DFT results

At the r2SCAN+D4 level, Ge2ClF7 [Cm] shows an E_form of -2.36 eV per atom.
At the HSE06 level, K5AlSe4 [P-42m] shows an E_form of -1.16 eV per atom.
According to r2SCAN+U, hexagonal lithium manganese borate has a calculated density of 3.31 g cm⁻³ and an E_hull (compound itself excluded from the hull) of -23 meV per atom.
According to HSE06, Cs2PoF6 [P31c] has a V/N of 22.9 Å³ per atom.
At the r2SCAN+rVV10 level, Y4BiO4I [P4/mmm] shows a total magnetic moment per atom of 0.00 μB per atom.
At the r²SCAN level, Ba4Zn2Fe2O9 [C2] shows a largest atom-resolved magnetic moment of 3.59 μB, a magnetisation μ0M of 0.00 T and an energy gain of the FM state over the most stable alternative spin configuration of -231 meV per magnetic atom.
According to r²SCAN, Sr2MnScO6 [Fm-3m] has a largest atom-resolved magnetic moment of 2.30 μB, a magnetisation μ0M of 0.34 T, a magnitude of the spin polarization at the Fermi level of 16 % and an energy gain of the FM state over the most stable alternative spin configuration of 25 meV per magnetic atom.
According to PBE, Fe2Ni2Pt [P4/m] has a total magnetic moment per atom of 1.47 μB per atom.